{"compound": "trigonal BaCa2SrNb2O9", "space_group": "P-3m1", "method": "r²SCAN", "remark": "doubtful: the cell and its end members may not have kept one structure", "mixing enthalpy with respect to P-3m1 Ba3SrNb2O9 and P-3m1 Ca3SrNb2O9 [meV per atom]": 4.262}
{"compound": "1T-HfTe2", "space_group": "P-3m1", "system": "at 1.5 GPa", "method": "r2SCAN+D3(BJ)", "V/N [A^3/atom]": 29.2}
{"compound": "monoclinic CuWSe4", "space_group": "P2/c", "method": "r²SCAN", "V/N [A^3/atom]": 21.3}
{"compound": "rock-salt InP", "system": "+1% biaxial strain parallel to (110)", "method": "HSE06", "electronic density of states near the Fermi level (within about 0.2 eV) [states/eV per atom]": 0.445, "mean carrier speed at the Fermi energy [10⁵ m/s]": 7.642, "ΔE vs. the undeformed cell [meV per atom]": 1.633, "mean in-plane stress (negative in compression) [GPa]": 1.421}